(Nb2O5)0.8(La2O3)0.2 glass; r2SCAN+rVV10 (remark: a learned potential made the glass); mean coordination of the cations 5.96; average bond length 2.104 Å; formation energy per atom (E_form) -3.05 eV/atom
(Nb2O5)0.65(Ta2O5)0.35 glass; r2SCAN+rVV10 (remark: a learned potential made the glass); mean coordination of the cations 5.49; average bond length 1.949 Å; formation energy per atom (E_form) -2.90 eV/atom
(Nb2O5)0.82(La2O3)0.18 glass; r2SCAN+rVV10 (remark: a learned potential made the glass); mean coordination of the cations 6.01; average bond length 2.088 Å; formation energy per atom (E_form) -3.02 eV/atom
amorphous Nb83Ti17 oxide; r2SCAN+rVV10 (remark: a learned potential made the glass); mean coordination of the cations 5.63; average bond length 1.950 Å; formation energy per atom (E_form) -2.91 eV/atom
(Nb2O5)0.61(Ta2O5)0.39 glass; r2SCAN+rVV10 (remark: a learned potential made the glass); mean coordination of the cations 5.46; average bond length 1.948 Å; formation energy per atom (E_form) -2.90 eV/atom